Calculated properties

At the r2SCAN level, O7SrW2 [P1, #1] shows a crystallographic density Dx of 6.60 g/cm^3, a formation energy with respect to competing phases of 48 meV/atom and an E_coh per atom of 6.37 eV/atom. At the r2SCAN level, Y2RuO6 [P2/c] shows a crystallographic density Dx of 5.62 g/cm^3, a formation energy with respect to competing phases of 33 meV/atom and an E_coh per atom of 6.11 eV/atom. At the r2SCAN level, Sr3Au2O4 [Pnnm] shows a crystallographic density Dx of 7.33 g/cm^3, a formation energy with respect to competing phases of 70 meV/atom and an E_coh per atom of 4.65 eV/atom. At the r2SCAN level, HfNZn [P3m1, #156] shows a crystallographic density Dx of 10.72 g/cm^3, a formation energy with respect to competing phases of 69 meV/atom, an E_coh per atom of 5.42 eV/atom and a density of states at the Fermi level of 0.19 per eV per atom.